Computed values

r2SCAN predicts that Ga4Na4SSe7 (P3m1) has a density of states within about 0.4 eV of the Fermi energy of 0.814 states/eV per atom.